compound	symmetry	theory	remark	alloy formation enthalpy from the P321 parent compounds Hf3Zr3O2 and Hf3Sn3O2 [meV/atom]
Hf3Zr2SnO2	C2	SCAN	doubtful: it includes the strain energy of another functional's geometry	-10.51